Task: estimate the HSE06 on r2SCAN geometries result for an In atom (bonded to 5 O; 2.68 Å from the defect) at interstitial H (charge -1; as a hydroxyl; nearest metals Zn at 2.4 Å, Ga at 2.4 Å, Zn at 2.5 Å, In at 2.7 Å and In at 2.8 Å) in amorphous InGaZnO4 (remark: such values missed their lab check, which had only other elements; a learned potential made the glass; metals trap two of the electrons, and in HSE06 such forms are almost never as stable as charge +1).
Answer: indium-115 quadrupolar coupling C_Q -349 MHz